{"formula": "F6InSnV", "sg": "P1, No. 1", "xc": "r2SCAN+U+rVV10", "electrons per atom (filled shells, Sn 5p)": 0.8, "band centre from the valence band top (filled shells, Sn 5p) [eV]": -4.49, "electrons per atom (filled shells, V 3d)": 2.9, "band centre from the valence band top (filled shells, V 3d) [eV]": -2.48, "electrons per atom (filled shells, F 2p)": 5.6, "band centre from the valence band top (filled shells, F 2p) [eV]": -4.99}
{"formula": "BaZn2GaSn", "sg": "I4mm", "xc": "r²SCAN", "electrons per atom (filled shells, Ba 5p)": 6.0, "band centre from the Fermi level (filled shells, Ba 5p) [eV]": -13.51, "electrons per atom (filled shells, Zn 3d)": 10, "band centre from the Fermi level (filled shells, Zn 3d) [eV]": -7.37, "electrons per atom (filled shells, Ga 4s)": 1.5, "band centre from the Fermi level (filled shells, Ga 4s) [eV]": -6.19}
{"formula": "C14H20CoSi2", "sg": "P2_1, No. 4", "xc": "r2SCAN+rVV10", "electrons per atom (filled shells, H 1s)": 0.6, "band centre from the valence band top (filled shells, H 1s) [eV]": -7.17}
{"formula": "VAs", "sg": "I41md", "xc": "r²SCAN", "electrons per atom (filled shells, V 3d)": 4.0, "band centre from the Fermi level (filled shells, V 3d) [eV]": -1.92, "electrons per atom (filled shells, As 4s)": 1.6, "band centre from the Fermi level (filled shells, As 4s) [eV]": -11.66, "electrons per atom (filled shells, As 4p)": 3.7, "band centre from the Fermi level (filled shells, As 4p) [eV]": -3.87}
{"formula": "Al3GeRu4", "sg": "Pmmm, No. 47", "xc": "r²SCAN", "electrons per atom (filled shells, Ge 4p)": 2.6, "band centre from the Fermi level (filled shells, Ge 4p) [eV]": -4.51}
{"formula": "C13H9I4N", "sg": "P-1", "xc": "r2SCAN+rVV10", "electrons per atom (filled shells, I 5p)": 5.1, "band centre from the valence band top (filled shells, I 5p) [eV]": -1.43}
{"formula": "Ba5Bi2Sb", "sg": "Pbam, No. 55", "xc": "r2SCAN+rVV10", "electrons per atom (filled shells, Ba 5p)": 6.0, "band centre from the Fermi level (filled shells, Ba 5p) [eV]": -14.54, "electrons per atom (filled shells, Bi 6s)": 1.9, "band centre from the Fermi level (filled shells, Bi 6s) [eV]": -10.35, "electrons per atom (filled shells, Bi 6p)": 4.9, "band centre from the Fermi level (filled shells, Bi 6p) [eV]": -1.85}
{"formula": "AgInY", "sg": "P-62m, No. 189", "xc": "r²SCAN", "electrons per atom (filled shells, In 5p)": 2.5, "band centre from the Fermi level (filled shells, In 5p) [eV]": -2.40}
{"formula": "YSc2P3", "sg": "Immm", "xc": "r²SCAN", "electrons per atom (filled shells, Y 4d)": 2.1, "electrons per atom (filled shells, Sc 3d)": 1.7, "electrons per atom (filled shells, P 3p)": 4.1, "band centre from the Fermi level (filled shells, P 3p) [eV]": -2.42}
{"formula": "Li4O6SbTl", "sg": "C2, No. 5", "xc": "r²SCAN", "electrons per atom (filled shells, Tl 6s)": 0.8, "band centre from the valence band top (filled shells, Tl 6s) [eV]": -5.36, "electrons per atom (filled shells, Tl 6p)": 0.8, "band centre from the valence band top (filled shells, Tl 6p) [eV]": -2.92, "electrons per atom (filled shells, Sb 5s)": 0.7, "band centre from the valence band top (filled shells, Sb 5s) [eV]": -7.17}
{"formula": "Cd2MgSSe2", "sg": "Cmc2_1, No. 36", "xc": "r2SCAN+rVV10", "electrons per atom (filled shells, Cd 4d)": 10, "band centre from the valence band top (filled shells, Cd 4d) [eV]": -7.52, "electrons per atom (filled shells, Se 4p)": 5.3, "band centre from the valence band top (filled shells, Se 4p) [eV]": -1.65, "electrons per atom (filled shells, S 3p)": 5.3, "band centre from the valence band top (filled shells, S 3p) [eV]": -2.10}
{"formula": "HfN6Sc3Ti2", "sg": "C2/m, No. 12", "xc": "r²SCAN", "electrons per atom (filled shells, N 2p)": 4.2, "band centre from the Fermi level (filled shells, N 2p) [eV]": -4.78}
{"formula": "AsRa", "sg": "P-62m, No. 189", "xc": "r2SCAN+rVV10", "electrons per atom (filled shells, As 4s)": 1.8, "band centre from the valence band top (filled shells, As 4s) [eV]": -9.59, "electrons per atom (filled shells, As 4p)": 4.5, "band centre from the valence band top (filled shells, As 4p) [eV]": -1.52}
{"formula": "Li2HfPd2", "sg": "I4/mmm", "xc": "r²SCAN", "electrons per atom (filled shells, Hf 5d)": 2.9, "band centre from the Fermi level (filled shells, Hf 5d) [eV]": -2.94, "electrons per atom (filled shells, Pd 4d)": 9.3, "band centre from the Fermi level (filled shells, Pd 4d) [eV]": -3.55}
{"formula": "LaO6Rh2Sr", "sg": "Pmn2_1, No. 31", "xc": "r²SCAN", "electrons per atom (filled shells, La 5d)": 1.2, "band centre from the Fermi level (filled shells, La 5d) [eV]": -4.02, "electrons per atom (filled shells, La 4f)": 0.2, "band centre from the Fermi level (filled shells, La 4f) [eV]": -2.83, "electrons per atom (filled shells, Rh 4d)": 7.1, "band centre from the Fermi level (filled shells, Rh 4d) [eV]": -3.07}
{"formula": "RbMnSn2I8", "sg": "P-1", "xc": "r2SCAN+U+rVV10", "electrons per atom (filled shells, Sn 5p)": 1.7, "electrons per atom (filled shells, I 5p)": 5.3, "band centre from the valence band top (filled shells, I 5p) [eV]": -1.91}
{"formula": "BaGa2GeO6", "sg": "C2/c", "xc": "r²SCAN", "electrons per atom (filled shells, Ge 4s)": 0.5, "band centre from the valence band top (filled shells, Ge 4s) [eV]": -7.28, "electrons per atom (filled shells, Ge 4p)": 1.0, "band centre from the valence band top (filled shells, Ge 4p) [eV]": -4.02, "electrons per atom (filled shells, O 2p)": 5.1, "band centre from the valence band top (filled shells, O 2p) [eV]": -1.99}
{"formula": "F6K2LiV", "sg": "Fm-3m, No. 225", "xc": "r2SCAN+U", "electrons per atom (filled shells, K 3p)": 6.0, "band centre from the valence band top (filled shells, K 3p) [eV]": -12.51, "electrons per atom (filled shells, V 3d)": 2.9, "band centre from the valence band top (filled shells, V 3d) [eV]": -2.45, "electrons per atom (filled shells, F 2p)": 5.7, "band centre from the valence band top (filled shells, F 2p) [eV]": -4.61}
{"formula": "Ba2AgZn3Sn4", "sg": "P-4m2", "xc": "r²SCAN", "electrons per atom (filled shells, Sn 5s)": 1.7, "band centre from the Fermi level (filled shells, Sn 5s) [eV]": -7.22, "electrons per atom (filled shells, Sn 5p)": 3.6, "band centre from the Fermi level (filled shells, Sn 5p) [eV]": -2.37}
{"formula": "K2PdCl4F2", "sg": "I4/mmm", "xc": "r²SCAN", "electrons per atom (filled shells, K 3p)": 6.0, "band centre from the valence band top (filled shells, K 3p) [eV]": -11.31, "electrons per atom (filled shells, Pd 4d)": 8.0, "band centre from the valence band top (filled shells, Pd 4d) [eV]": -3.44, "electrons per atom (filled shells, Cl 3p)": 5.4, "band centre from the valence band top (filled shells, Cl 3p) [eV]": -1.54}
{"formula": "AgLaMgPd", "sg": "R3m, No. 160", "xc": "r²SCAN", "electrons per atom (filled shells, Ag 4d)": 9.8, "band centre from the Fermi level (filled shells, Ag 4d) [eV]": -5.44}
{"formula": "AuLa2PtZn4", "sg": "Amm2, No. 38", "xc": "r²SCAN", "electrons per atom (filled shells, La 5d)": 2.7, "band centre from the Fermi level (filled shells, La 5d) [eV]": -2.55, "electrons per atom (filled shells, La 4f)": 0.2, "band centre from the Fermi level (filled shells, La 4f) [eV]": -1.84, "electrons per atom (filled shells, Pt 5d)": 9.1, "band centre from the Fermi level (filled shells, Pt 5d) [eV]": -3.32}
{"formula": "H2Na2Te", "sg": "C2/c, No. 15", "xc": "r²SCAN", "electrons per atom (filled shells, H 1s)": 1.0, "band centre from the valence band top (filled shells, H 1s) [eV]": -6.44, "electrons per atom (filled shells, Te 5s)": 1.8, "band centre from the valence band top (filled shells, Te 5s) [eV]": -9.13, "electrons per atom (filled shells, Te 5p)": 5.3, "band centre from the valence band top (filled shells, Te 5p) [eV]": -0.60}
{"formula": "Rb2Se6Y2Zr", "sg": "C2/m, No. 12", "xc": "r2SCAN+rVV10", "electrons per atom (filled shells, Rb 4p)": 6.0, "band centre from the valence band top (filled shells, Rb 4p) [eV]": -10.62, "electrons per atom (filled shells, Y 4d)": 1.8, "electrons per atom (filled shells, Zr 4d)": 2.5, "electrons per atom (filled shells, Se 4p)": 4.8, "band centre from the valence band top (filled shells, Se 4p) [eV]": -1.79}